Calculated properties

Calculations on AuPd2Sb2Sc3Si [Imm2] with PBEsol yield a bulk modulus B of 111 GPa.

With strained cells' levels (r2SCAN, without spin-orbit coupling), we obtain for LaPtRh3SbTe3Y3 [Amm2] (temperature: 600, bands: hse06, carriers: holes, doping: 19) a deformation potential E_def of the valence band of 1.7 eV.

Calculations on BiSbTe3 [R3m] with r2SCAN+rVV10 yield a calculated density of 6.98 g cm⁻³, an energy relative to competing phases of 2 meV atom⁻¹ and a cohesive energy Ec of 2.77 eV per atom.

With r2SCANh, we obtain for CsAlO2 [Fd-3m] a calculated Eg (direct) of 6.25 eV, a calculated density of 4.78 g cm⁻³ and an energy relative to competing phases of -164 meV atom⁻¹.

With r2SCAN, we obtain for Ca2Ru2O7 [P21] an elastic shear modulus of 70 GPa and a Young's modulus of 180 GPa.

Calculations on CdCeN2 [P3m1] with HSE06 yield a calculated bandgap of 2.69 eV.

Calculations on I2Tl(10-2) surface [P21/c] with r2SCAN+rVV10 yield an ionization potential (IP) of 5.34 eV.

With r2SCAN, of the electrons alone, at long wavelengths, we obtain for Ge4O18Si5 [C2/c] a birefringence of 0.016 and a real part of the refractive index of 1.619.

With r2SCAN, we obtain for Al2GaO6Sc [Pna21] a bulk modulus B of 174 GPa.

With r2SCAN+DMFT at 600 K, paramagnetic, with an assumed rate for phonons, we obtain for CaLa3O14Rh4 [Pmma] a ρ_DMFT(600 K) of 375 uOhm cm.

With r2SCAN, we obtain for BaCaMgN4W [P-1] a cell volume per atom of 15.7 Å3/atom.

With r2SCAN, we obtain for L12 MnNi3 [Pm-3m] an elastic shear modulus of 100 GPa and a Young's modulus of 254 GPa.

With r2SCAN, we obtain for Li2Rh3Si5(130) surface [Ibam] a surface formation energy of 1.34 J/m².

With r2SCAN+rVV10, we obtain for HgTe2 [P3221] a calculated density of 7.78 g cm⁻³, an energy relative to competing phases of 34 meV atom⁻¹ and a cohesive energy Ec of 1.97 eV per atom.

Calculations on CuGaSi2As4 [I-4] (temperature: 300) with HSE06 yield a κL,c (300 K, BTE, HSE06) of 24.09 W/(m K).

Calculations on As2CaIn4Sb2Sr [P-3m1] (start: HSE06) with G0W0 from HSE06 with spin-orbit coupling yield a G₀W₀ margin of the topological class of 0.28 eV and an E_inv (G0W0, negative for inverted bands) of 0.28 eV.